Calculated properties

harmonic transition-state theory on RPBE//rev-vdW-DF2 run on reaction NiF* → Ni* + F* on Ni-terminated δ-Ni2Si(100) (axes b < a < c) (remark: the saddle is mainly another motion than the bond's breaking) finished: log10 of the forward rate constant in s⁻¹ (200 °C) = 11.6, log10 of the forward rate constant in s⁻¹ (300 °C) = 11.8, log10 of the forward rate constant in s⁻¹ (400 °C) = 12.0, log10 of the backward rate constant in s⁻¹ (300 °C, per site at unit coverages) = 6.5
harmonic transition-state theory on rev-vdW-DF2 run on Mo(N(CH3)2)4* → Mo(CH3NCH2)(N(CH3)2)3* + H* on O-precovered Mo(110) (4.6 O/nm²), slab cell with a surface area of 1.75 nm² (remark: this method missed its lab check on clean surfaces' barriers; may be too fast, as any rise to the separated fragments isn't counted) finished: log10 of the forward rate constant in s⁻¹ (200 °C) = 9.1, log10 of the forward rate constant in s⁻¹ (300 °C) = 9.8, log10 of the forward rate constant in s⁻¹ (400 °C) = 10.2, log10 of the reaction probability per collision from the gas (300 °C, if the layer doesn't block it) = 0.0